According to HSE06, amorphous Si₀.₆₄Y₀.₃Ti₀.₀₆Ox (remark: a learned potential made the glass) has a calculated energy gap including band tails of 4.872 eV. At the r²SCAN level, amorphous Si44Al30Y26 oxynitride with 23% N (remark: a learned potential made the glass) shows a calculated energy gap including band tails of 3.668 eV.